DFT results

YNi4Al (#65)
functional: GGA-PBEsol
density of states N(E) averaged over approximately E_F ± 0.4 eV: 0.666 states/eV per atom

cubic ReO3 (Pm-3m)
functional: GGA-PBEsol
density of states N(E) averaged over approximately E_F ± 0.4 eV: 0.232 states/eV per atom